Computed values

SnMgO2 (P4mm, tetragonal) by PBE+D3(BJ) → m_e* 0.51 m_e
MgO (Fm-3m, cubic), -1.6% biaxial strain in the (001) plane by r²SCAN → m_e* 0.35 m_e
PbSrTi2O6 (Fm-3m, cubic) by PBEsol → m_e* 0.58 m_e
BaGa2O4 (Cc, monoclinic) by PBE → m_e* 0.36 m_e
In2TeSe (Cm), -2.4% uniaxial strain along [100], other dimensions held by PBE+D3(BJ) → m_e* 0.07 m_e
ZnSnO2 (P4mm, tetragonal) by LDA (VWN) → m_e* 0.34 m_e
ordered Ga0.125Al0.875P (Pm, monoclinic), +2% uniaxial strain along [010], other dimensions held by LAK → m_e* 0.34 m_e
PbMg3Se2Te2 (R3m, rhombohedral) by PBE → m_e* 0.24 m_e